Computed values

| formula | case | method | hole mass (harmonic mean over directions) [m_e] |
|---|---|---|---|
| plumbous oxide (PbO) | two-dimensional (2D) nanosheet, biaxial strain ε$_∥$ = +1% | DFT (LDA) | 1.507 |